CoRu5Sn6 (space group C2/m) by DFT-HSE06 -> heat of formation -0.19 eV per atom
Al2CdNi3 (space group P4/mmm, #123) by DFT-r2SCAN -> density 7.441 g/cm3, average nearest-neighbor distance ⟨dNN⟩ 2.492 angstrom, unit-cell edge length a 2.875 angstrom, c lattice constant 9.245 angstrom, ⟨dNN⟩ (Cd site, 8-fold coordination) 2.757 angstrom